Computed values

HSE gives a neutral vacant P site (site 2 of 2) in ordered AlP0.6As0.4 in C2, no. 5 (30-atom cell, from the pure elements) a ΔE_f of 4.6 eV.